| Compound | System | Theory | Wiberg bond index of the Si–O bond to the leaving group | net atomic charge of the silicon centre from intrinsic atomic orbitals [e] | Charge of the departing O atom in the intrinsic atomic orbital basis [e] |
|---|---|---|---|---|---|
| second intermediate in the aqueous cleavage of the Si-O bond of Si(OH)3-OSi(OH)F2 (a cluster model of SiO2) by water (helped by H3PO4) | 3 further explicit waters, etchant at 1 mol/L, associative path; at this point: adduct | ωB97M-V/SMD//B3LYP-D4 | 0.51 | 1.88 | -1.03 |